Computed values

Task: estimate the RPBE at r2SCAN's lattice result for N_O-Zr_In in bixbyite indium(III) oxide (space group Ia-3) (charge state 0, C1 symmetry).
Answer: length of the defect's N-Zr bond 2.063 angstrom